First-principles data

| compound | symmetry | case | theory | remark | result |
|---|---|---|---|---|---|
| Ta8N5 | P4/mmm | antimony replacing tantalum (SbTa) (site 4 of 4), doped with 12.5% antimony | AM05 | - | electronic density of states near the Fermi level (within about 0.4 eV) 0.464 states/eV per atom |
| WIn | Pm-3m | - | GGA-PBE | - | electronic density of states near the Fermi level (within about 0.4 eV) 0.980 states/eV per atom; directionally averaged bare plasma frequency 6.335 eV; orientationally averaged ρλ figure of merit 7.373 10⁻¹⁶ Ω m²; mixing energy relative to W and In in the Im-3m structure 996.9 meV/atom |
| CoFe7 | Im-3m | nickel replacing cobalt (NiCo), substituted fraction x = 1/4 | GGA-PBEsol | - | electronic density of states near the Fermi level (within about 0.4 eV) 0.894 states/eV per atom; spin polarisation near the Fermi level 13.98 %; net spin magnetic moment per cell 70.56 Bohr magnetons; max. atomic spin moment ms 2.372 Bohr magnetons |
| NbCs2F6 | P-3m1 | - | LAK | doubtful | electronic density of states near the Fermi level (within about 0.4 eV) 0.582 states/eV per atom |
| AlCuLi6 | P-6m2 | - | r²SCAN | - | electronic density of states near the Fermi level (within about 0.4 eV) 0.346 states/eV per atom |
| Ru2CrLi | Fm-3m | - | DFT-LDA | - | electronic density of states near the Fermi level (within about 0.4 eV) 0.813 states/eV per atom |
| CaNa4CS | P-6m2 | chlorine replacing sulfur (ClS), substituted fraction x = 1/4 | GGA-PBEsol | - | electronic density of states near the Fermi level (within about 0.4 eV) 0.172 states/eV per atom |
| W2TaSi6 | C2/m | neutral silicon vacancy (VSi) (next to 5 Si, 3 Ta and 2 W), 27-atom supercell | r²SCAN+SOC | - | electronic density of states near the Fermi level (within about 0.4 eV) 0.313 states/eV per atom |
| rock-salt TiN | Fm-3m | O substituting for N, 1 in 16 | DFT-LDA | - | electronic density of states near the Fermi level (within about 0.4 eV) 0.416 states/eV per atom |
| Ti2HfN3 | P2/m | carbon replacing nitrogen (CN) (site 2 of 4), doped with 16.7% carbon | GGA-PBE | - | electronic density of states near the Fermi level (within about 0.4 eV) 0.396 states/eV per atom |
| Pt4Ni3 | Cm | Ag substituting for Ni (site 2 of 3), 16.7% Ag | GGA-PBEsol | - | electronic density of states near the Fermi level (within about 0.4 eV) 1.383 states/eV per atom; spin polarisation near the Fermi level -37.12 %; net spin magnetic moment per cell 5.05 Bohr magnetons; max. atomic spin moment ms 0.747 Bohr magnetons |
| PbZr3Hf2 | P-6m2 | neutral lead vacancy (VPb), 24-atom supercell | GGA-PBEsol | - | electronic density of states near the Fermi level (within about 0.4 eV) 1.015 states/eV per atom |
| In2CaSi2 | P4mm | - | optB88-vdW | - | electronic density of states near the Fermi level (within about 0.4 eV) 0.210 states/eV per atom |
| La2CCl | R-3m | neutral chlorine vacancy (VCl), 28-atom supercell | optB88-vdW | - | electronic density of states near the Fermi level (within about 0.4 eV) 0.437 states/eV per atom |
| rock-salt YP | Fm-3m | - | DFT-LDA | - | electronic density of states near the Fermi level (within about 0.4 eV) 0.128 states/eV per atom |
| SnSiTe | P4/nmm | - | r²SCAN+rVV10+SOC | - | electronic density of states near the Fermi level (within about 0.4 eV) 0.381 states/eV per atom |
| ordered Ge0.5SiSn0.5C | P3m1 | bismuth replacing tin (BiSn) (site 2 of 2), doped with 16.7% bismuth | r²SCAN+SOC | - | electronic density of states near the Fermi level (within about 0.4 eV) 0.108 states/eV per atom |
| (111)-oriented pyrite-type PdSb2 surface | - | 7.5-Å-thick slab | GGA-PBE | - | electronic density of states near the Fermi level (within about 0.4 eV) 0.416 states/eV per atom |
| Ta2NbN3 | P-6m2 | - | r²SCAN | - | electronic density of states near the Fermi level (within about 0.4 eV) 0.060 states/eV per atom |
| ZrNbSi2 | Pmc21 | Sc substituting for Zr, 25% Sc | WC | - | electronic density of states near the Fermi level (within about 0.4 eV) 0.451 states/eV per atom |
| ordered Ta3Sn0.5Ge0.5 | Pm-3 | - | DFT-LDA | doubtful | electronic density of states near the Fermi level (within about 0.4 eV) 0.897 states/eV per atom |
| MoTiSi2 | Pmm2 | zinc replacing silicon (ZnSi) (next to 2 Mo, 6 Si and 4 Ti), substituted fraction x = 1/16 | revTPSS | - | electronic density of states near the Fermi level (within about 0.4 eV) 0.474 states/eV per atom |
| TiBiFe2O6 | R3 | Pb substituting for Fe (6-fold site), 1 in 8 | WC | not the ground state | electronic density of states near the Fermi level (within about 0.4 eV) 0.343 states/eV per atom; spin polarisation near the Fermi level -82.68 %; net spin magnetic moment per cell 32 Bohr magnetons; max. atomic spin moment ms 3.791 Bohr magnetons |
| ordered Hf0.5Ti0.5N | P4/mmm | phosphorus replacing nitrogen (PN) (next to 2 Hf and 4 Ti), doped with 25% phosphorus | GGA-PBEsol | - | electronic density of states near the Fermi level (within about 0.4 eV) 0.482 states/eV per atom |